Si(001)-(2×1):Cl with rebonded SB steps, reaction SiH3(g) + Cl* → SiH3Cl(g) (abstraction by a radical) at a surface Si atom that is rebonded to a step, 4.73 nm² surface cell
functional: transition-state theory on rev-vdW-DF2//r2SCAN+rVV10
remark: r2SCAN+rVV10 missed its lab check on barriers; a barrierless path may exist
base-10 logarithm of the per-site rate (s⁻¹, per free site) of barrier crossing from the gas at 1 Torr and 1000 °C: 4.7